Computed values

- Cs8Sb2Te (Immm): r2SCAN+SOC valence spin splitting 0.00 meV, valence spin splitting coefficient α 0.00 eV Å, conduction spin splitting 0.00 meV, conduction spin splitting coefficient α 0.00 eV Å
- hexagonal K2MnH9 (P-62m): r2SCAN+SOC valence spin splitting 0.00 meV, conduction spin splitting 0.00 meV
- C26H24Cd2N6O14 (P-1): r2SCAN+SOC valence spin splitting 0.00 meV, valence spin splitting coefficient α 0.00 eV Å, conduction spin splitting 0.00 meV, conduction spin splitting coefficient α 0.00 eV Å
- trigonal Na2CeBr6 (P-31c): r2SCAN+SOC valence spin splitting 0.00 meV, valence spin splitting coefficient α 0.00 eV Å, conduction spin splitting 0.00 meV, conduction spin splitting coefficient α 0.00 eV Å
- BaAl4O7 (Pmn21): r2SCAN+SOC valence spin splitting 0.00 meV, conduction spin splitting 0.00 meV
- C16H20O3S (Cc): r2SCAN+SOC valence spin splitting 0.00 meV, conduction spin splitting 0.00 meV
- cubic Cs4BaCa3F12 (Im-3m): r2SCAN+SOC valence spin splitting 0.00 meV, valence spin splitting coefficient α 0.00 eV Å, conduction spin splitting 0.00 meV, conduction spin splitting coefficient α 0.00 eV Å
- triclinic C16H15F3N2S (P-1): r2SCAN+SOC valence spin splitting 0.00 meV, valence spin splitting coefficient α 0.00 eV Å, conduction spin splitting 0.00 meV, conduction spin splitting coefficient α 0.00 eV Å